Simulation summary

Q: What does r²SCAN ΔSCF on r²SCAN+rVV10 geometries give for a surface Rh atom (bonded to 9 Rh, and to C of the adsorbate; 0.1 Å above the adsorbate-free surface's top heavy atom; one of 5 alike) beside the adsorbed product of the step W(CO)5* → W(CO)4* + CO* (earlier: W(CO)6 dissociates at its bond to CO) on Rh(111) (clean surface) (at a coverage of 1.01/nm²) (remark: its lab check passed, but had no case like this; the product may have lower forms)?
A: The Rh 3d5/2 core-level binding energy relative to E$_F$ (calibrated against one experimental peak) is 306.91 eV, the E$_B$(Rh 3d5/2) − E$_B$(substrate Rh 3d5/2) is -0.31 eV, the initial-state Rh 3d5/2 chemical shift referenced to the substrate signal is -0.44 eV and the relaxation contribution to the Rh 3d5/2 chemical shift with respect to the substrate peak is 0.13 eV.